DFT results

According to HSE06, the (010) surface plane of Na2UO3 (space group C2/m) (slab thickness = 10.2 Å) (remark: doubtful: it includes the strain energy of another functional's geometry) has a surface energy of 0.84 J/m2. According to PBEsol, the (100) surface of SrSnS2 (space group Pmn21) (6.2 Å film) has a surface energy of 0.80 J/m2. According to PET-MAD-S 1.6 (machine-learned potential), the (11-20) surface plane of KScSe2 (space group R-3m) (slab thickness = 9.9 Å) has a surface energy of 0.59 J/m2. At the r2SCAN level, the (010) surface of Ti2TaRu3 (space group Cmmm) (19.5 Å film) shows a surface energy of 2.48 J/m2. According to MACE-MPA-0 (machine-learned potential), the (001) surface plane of Mg4Pt2Ga3 (space group C2/m) (slab thickness = 10.9 Å) has a surface energy of 0.80 J/m2. According to SevenNet-l3i5 (machine-learned potential), the (100) surface plane of CuO (space group I4/m) (slab thickness = 10.3 Å) has a surface energy of 0.38 J/m2. According to LDA, the (101) surface of NiAu4Ag (space group P4/mmm) (11.1 Å film) (remark: doubtful: it includes the strain energy of another functional's geometry) has a surface energy of 1.97 J/m2. According to AM05, the (11-20) surface plane of LaZnAsN (space group R3m) (slab thickness = 5.9 Å) (remark: doubtful: it includes the strain energy of another functional's geometry) has a surface energy of 0.86 J/m2. At the PBEsol level, the (11-20) surface of La2Sc3 (space group R-3m) (5.1 Å film) shows a surface energy of 1.16 J/m2. At the HSE12s level, the (100) surface plane of SrCu2As2 (space group P4/nmm) (slab thickness = 4.2 Å) (remark: doubtful: it includes the strain energy of another functional's geometry) shows a surface energy of 0.75 J/m2. At the PBEsol level, the (100) surface plane of HfGeS (space group P4/nmm) (slab thickness = 3.6 Å) shows a surface energy of 0.98 J/m2. According to r2SCAN, the (11-20) surface plane of CeTi2O6 (space group P-31m) (slab thickness = 7.6 Å) has a surface energy of 1.18 J/m2.